Computed values

HSE06+D3(BJ) run on ReTa2S5Se (Cm), neutral point defect S_i, 36-atom supercell, elemental reference states (remark: doubtful: it includes the strain energy of another functional's geometry) finished: E_form = 1.4 eV
PBEsol run on ZnTi10Sb5 (C2), neutral point defect Va_Ti (15-fold site), 32-atom supercell, elemental reference states finished: E_form = 1.8 eV
HSE06 run on CdO (Pmmn), neutral O vacancy (site 1 of 2), 24-atom cell, Cd-rich (remark: doubtful: it includes the strain energy of another functional's geometry) finished: E_form = 0.6 eV
optB88-vdW run on V6HfP4 (P-6m2), neutral point defect Va_V (11-fold site), 33-atom supercell, elemental reference states (remark: doubtful: it includes the strain energy of another functional's geometry) finished: E_form = 2.2 eV